DFT results

| Compound | Space group | Functional | Result | experimental value |
|---|---|---|---|---|
| Y2ScInS6 (yttrium scandium indium sulfide) | R3 | HSE06 | optical dielectric constant 6.13; refractive index 2.48; birefringence magnitude 0.007; reflectance R (hν < Eg) 0.180; electronic polarizability 35.4 Å³ per formula unit | - |
| Si | C2/m | r²SCAN | optical dielectric constant 11.9; ε_ion 0.09; refractive index 3.46; birefringence magnitude 0.177; reflectance R (hν < Eg) 0.304; electronic polarizability 3.93 Å³ per formula unit | Si (Fd-3m): electronic permittivity = 11.9 (optical frequency), refractive index = 3.42 (infrared) |
| KCu2TaSe4 | Ama2 | HSE06 | optical dielectric constant 5.21; refractive index 2.28; birefringence magnitude 0.169; reflectance R (hν < Eg) 0.153; electronic polarizability 28.2 Å³ per formula unit | - |
| BaMgF4 (barium magnesium fluoride) | Cmcm | HSE06 | optical dielectric constant 2.20; refractive index 1.48; birefringence magnitude 0.025; reflectance R (hν < Eg) 0.038; electronic polarizability 5.82 Å³ per formula unit | BaMgF4 (Cmc21): refractive index = 1.448 (single crystal, at 644.025 nm, least principal value, 295 K) |
| Mg2V2O7 (magnesium vanadium oxide) | C2/c | HSE06 | optical dielectric constant 3.22; refractive index 1.79; birefringence magnitude 0.065; reflectance R (hν < Eg) 0.081; electronic polarizability 14.9 Å³ per formula unit | - |
| Sr2TeF2 | I4/mmm | HSE06 | optical dielectric constant 4.09; refractive index 2.02; birefringence magnitude 0.260; reflectance R (hν < Eg) 0.115; electronic polarizability 13.8 Å³ per formula unit | - |
| SrAg2TeSe | P3m1 | HSE06 | optical dielectric constant 7.04; refractive index 2.65; birefringence magnitude 0.029; reflectance R (hν < Eg) 0.205; electronic polarizability 21.2 Å³ per formula unit | - |
| Sr2PdTeO6 | C2/m | HSE06 | optical dielectric constant 4.10; refractive index 2.02; birefringence magnitude 0.180; reflectance R (hν < Eg) 0.115; electronic polarizability 16.8 Å³ per formula unit | - |